Calculated properties

Formula; Space group; Case; experiment; Method; Remark; Result
MgSc3O; Pm-3m; +4.5% shear strain between [110] and [001]; -; SevenNet-l3i5 (machine-learned potential); without LO-TO splitting; highest phonon wavenumber at q = 0 (without LO–TO splitting) 305 1/cm
Au3NbTe4; P-43m; -; -; HSE; -; computed lowest direct bandgap 1.781 eV
Ni2TaAl3; Cmmm; keeping the Ti2TaAl3 lattice; -; OFR2; -; density of states within about 0.2 eV of the Fermi energy 0.617 states/eV per atom
chalcopyrite copper indium selenide; I-42d; -; band gap 1.04 eV (chalcopyrite); r2SCANh; -; computed electronic band gap 0.63 eV
Ti2Ru3PtAl2; P4/mmm; -; -; GGA-PBEsol; -; computed electronic band gap 0.00 eV
SrCu3Ag2; Imm2; -; -; HSE; -; computed electronic band gap 0.00 eV
Cr2FeAl; Pmmm; (001)-plane biaxial strain: +2.4%; -; GGA-PBEsol; doubtful; softest optical mode frequency at q = 0 (negative if unstable) 144.7 1/cm
YTi3Al8; R3m; -; -; SOGGA; -; density of states within about 0.4 eV of the Fermi energy 0.511 states/eV per atom
D022 VPd3; I4/mmm; (001)-plane biaxial strain: -2%; -; MEAM (force field); -; "strain energy per atom 4.547 meV atom⁻¹; average in-plane stress (tensile positive) -2.577 GPa"
LaAlTe2; Pm; under uniaxial strain of -1.2% in the [001] direction; -; r²SCAN; -; mean atomic volume 29.6 Å³/atom
VTi2SiC4; P3m1; under uniaxial strain of -1.5% in the [11-20] direction; -; r2SCAN+rVV10; -; density of states within about 0.2 eV of the Fermi energy 0.314 states/eV per atom
BiSbSTeSe; Cm; +2% biaxial strain in the (100) plane; -; r2SCAN+D3(BJ); -; mean atomic volume 30.0 Å³/atom
half-Heusler NbIrGe; -; -; -; AM05+SOC; doubtful; reciprocal of the direction-averaged inverse hole effective mass 1.652 mₑ
TiPd2; I4/mmm; [001] axis strained by -3%, remaining dimensions unchanged; -; r²SCAN; -; softest optical mode frequency at q = 0 (negative if unstable) 151.4 1/cm
Ta3Ni; Pm-3n; -; -; BEEF-vdW; -; bulk modulus B_0 201 GPa
BaAsF; Cmcm; +1% biaxial strain in the (001) plane; -; SG4; doubtful; density of states within about 0.2 eV of the Fermi energy 0.160 states/eV per atom